Calculated properties

crystal & case & functional & remark & result \\
\hline
perovskite BaTiO3 with 1 Y for Ti and 1 interstitial H in 8 formula units & lowest arrangement found, stress-free, space group P1 & r2SCAN+rVV10 & not checked against measurements & maximum O displacement from the ideal position 0.32 Å; mean H–X distance (X = bonded atom) 0.975 Å; d_min of H bonds 0.975 Å; effective co-ordination number of hydrogen 1 \\
4H-SiC & Ga_Si-Mg_Si complex, 4H polytype, charge -1, spin 1, on the hexagonal site of Si and the quasi-cubic site of Si, about C1 symmetry, nucleus: Si with 4 C at 1.85 to 1.89 Å, 3.76 Å from the atom with the most spin & PBEsol on HSE06 geometries & the ground state is unsure & spin density integrated over the atom's Voronoi cell 0.007 electrons \\
amorphous oxide with a metal composition of In:Ga:Zn = 3:2:1 & O atom (bonded to 3 In and 1 Ga; 3.71 Å from the defect) at interstitial H (charge -1; as a hydroxyl; nearest metals Zn at 2.4 Å, Zn at 2.6 Å, Ga at 2.7 Å, In at 2.7 Å and In at 3.0 Å) & HSE06 on r2SCAN geometries & such values missed their lab check; a learned potential made the glass; metals trap two of the electrons, and in HSE06 such forms are almost never as stable as charge +1; includes a lasting rearrangement of the glass & electric quadrupole coupling constant C_Q of the O-17 nucleus 2.13 MHz \\
OH/NH-terminated β-Si3N4(0001) (6.0 and 6.0 nm⁻², respectively) & etch step (*N)2(*NH)SiF + HF(g) + NH3(g) → (*N)2SiF2···*NH2 + NH3(g) (HF adding across the Si-N back bond (to *NH), with NH3 as the proton's relay), 1.50 nm² cell & ωB97M-V//r2SCAN+rVV10 with a CCSD(T) cluster correction & r2SCAN+rVV10 missed its lab check on barriers; a lower path may exist; the surface is metastable, as it has a lower form & intrinsic activation energy (relative to the adsorbed reactant) 1.73 eV; saddle-point energy relative to the separated reactants 0.49 eV; reverse barrier height referenced to the adsorbed products 0.87 eV; overall barrier including desorption (largest rise from any state to a later one) 1.73 eV \\